Re_Ce in ceria (cerium(IV) oxide) was studied in HSE06 (remark: this charge state isn't settled), where its d_NN(Re–O) at q = +3 equals 1.74 Å, its off-centre displacement of the Re atom at charge +3 equals 0.06 Å, its d_NN(Re–O) at q = +2 equals 1.80 Å, its off-centre displacement of the Re atom at charge +2 equals 0.23 Å, its d_NN(Re–O) at q = +1 equals 1.88 Å and its off-centre displacement of the Re atom at charge +1 equals 0.15 Å.